Simulation summary

orthorhombic Al2 O5 Zr1 (Cmcm, no. 63) by r2SCAN -> mean atomic volume 11.1 Å3/atom
alpha-cristobalite-like carbon dioxide(001) slab, t_film = 12.7 Å by HSE06 -> theoretical minimum direct band gap 7.850 eV
trigonal C6 Si1 Sn5 (P31m, no. 157) by PBE+D3 -> theoretical band gap Eg 1.54 eV
rhombohedral Hg1 S1 Te1 Zn1(11-20) slab (R3m, no. 160), t_film = 8.6 Å by PBE -> specific surface energy 0.17 J/m2
trigonal Ge2 S5 Sb1 Sc1 (P3m1, no. 156) by rVV10 (remark: doubtful) -> conduction-band effective mass 0.74 m0
hexagonal Ag1 Li3(0001) slab (P63/mmc, no. 194), t_film = 9.3 Å by WC (remark: doubtful) -> density of states N(E) averaged over approximately EF ± 0.2 eV 0.235 states/eV per atom
monoclinic Al3 Cu1 Ti2(010) slab (Cm, no. 8), t_film = 3.8 Å by r2SCAN (remark: doubtful: it includes the strain energy of another functional's geometry) -> specific surface energy 1.89 J/m2
L12-ordered CoPd3(111) slab, t_film = 8.9 Å by LDA (VWN) (remark: doubtful: it includes the strain energy of another functional's geometry) -> specific surface energy 1.95 J/m2
Ta, (110) film, about 9 Å thick, with Mo for the outermost Ta by PBEsol -> density of states N(E) averaged over approximately EF ± 0.2 eV 0.962 states/eV per atom
orthorhombic ordered W0.4Mo0.6(010) slab (Fmmm, no. 69), t_film = 6.7 Å by PBEsol -> density of states N(E) averaged over approximately EF ± 0.2 eV 0.995 states/eV per atom
hexagonal Mo3 N4 Ti1 (P-6m2, no. 187) by PW91 -> density of states N(E) averaged over approximately EF ± 0.4 eV 0.447 states/eV per atom
cubic Hf1 Pt1 Si1 (F-43m, no. 216), neutral point defect v_{Si}, vs. pure elements, 24 atoms/cell by PET-OMat-S (machine-learned potential) -> E_form 3.31 eV
monoclinic ordered SnS1.25Se0.75 (Cm, no. 8) by PBEsol -> E_form -0.39 eV per atom
monoclinic Al6 Mo1 Ti1 (C2/m, no. 12), neutral point defect O_{i}, supercell of 24 atoms by r2SCAN -> maximum host-atom displacement 0.198 Å
Sb4SSe3Te2 (Cm) by rev-vdW-DF2 -> mean atomic volume 28.4 Å3/atom
trigonal C3 Hf1 Ti2 (P-3m1, no. 164), point defect Zr_{Hf}, 1 out of 4 by TPSS -> density of states N(E) averaged over approximately EF ± 0.4 eV 0.156 states/eV per atom